rev-vdW-DF2 gives CsRbLi2Hg2Te4 in Cmm2, #35 a ΔE_mix vs. Cmme CsLiHgTe2 and Cmme RbLiHgTe2 of 1.826 meV atom⁻¹.